| Formula | Space group | Case | Functional | Result |
|---|---|---|---|---|
| Cd4(BH4)I7 | P3m1 | - | r2SCAN+rVV10 | net magnetic moment 0.0 μB/atom |
| Sc4Rh3Sn | P4/mmm | - | DFT (r2SCAN) | bulk modulus 116 GPa |
| Ba2HgSe2 | P42/mcm | neutral Se vacancy, Se-rich | r2SCAN+rVV10 | formation energy 3.9 eV |
| Ge2Nb9S6 | P-62m | - | DFT-PBEsol | formation energy -0.9 eV/atom |